Computed values

Compound  Symmetry  Theory  Remark  Heat of formation [eV/atom]  expt.
hexagonal SnSe  P6_3/mmc, No. 194  MACE-MPA-0 (machine-learned potential)  -  -0.40  SnSe (Pnma): formation enthalpy = -21.7 kcal/mol (298 K, hot-zone calorimetry)
In3AlB8  P6/mmm  r2SCAN  -  0.36  -
Pd3AuSn2Sb6  R-3  BEEF-vdW  -  -0.20  -
MnZnCr3AlSe8  R3m  r2SCAN  -  -0.90  -
U2RhMg8  P4/mmm  PET-OMat-S (machine-learned potential)  -  0.25  -
Sc2S2Se  R-3m  LDA  -  -2.01  -
tetragonal TaTiVO6  P4_2nm, No. 102  SCAN  doubtful: it includes the strain energy of another functional's geometry  -3.11  -
triclinic Au4TeSeS6  P1, No. 1  LAK  doubtful: it includes the strain energy of another functional's geometry  -0.04  -
tetragonal In2Sc6ON  P4/mmm, No. 123  WC  doubtful: it includes the strain energy of another functional's geometry  -1.42  -
trigonal IrBa6O  P-31m, No. 162  LDA  doubtful: it includes the strain energy of another functional's geometry  -0.72  -
monoclinic C8H7AsO2  P2_1, No. 4  rVV10  -  -0.17  -
hexagonal IrTiGe  P-6m2, No. 187  LAK  doubtful: it includes the strain energy of another functional's geometry  -0.72  -
rhombohedral Sn2ZnMgO6  R3, No. 146  MACE-MPA-0 (machine-learned potential)  -  -1.96  -
CsHgN3O6  R3  MACE-MPA-0 (machine-learned potential)  -  -0.68  -
tetragonal CuRh2ScB  P4/mmm, No. 123  mBEEF  doubtful: it includes the strain energy of another functional's geometry  -0.62  -
monoclinic BiPt2PdTe  P2_1/m, No. 11  PBEsol  -  -0.17  -